Se vacancy with added F near the interface of amorphous HfO2 on monolayer WSe2, z = 1.6 Å into the WSe₂ monolayer, with z = 0 at interface 1 by HISS (remark: one site in one model; includes a wider rearrangement of the stack; its depth differs with its charge; the same calculation in HSE06 missed its lab check) => defect level (+1/-1) above the valence band edge of monolayer WSe₂ 0.32 eV, defect level (-1/-2) above the valence band edge of monolayer WSe₂ 1.17 eV